wurtzite AlN with 37.5% Zn and 12.5% Mo on the cation sublattice (relaxed lattice parameters and positions (zero stress), one Al24Zn18Mo6N48 SQS, no configurational averaging) was studied in HSE06 hybrid DFT (remark: the gap is narrow, which makes responses unsure; only r2SCAN+rVV10 found the lowest electronic state; an electronic state is unsure), where its longitudinal sound speed along c at open circuit equals 7.23 km/s.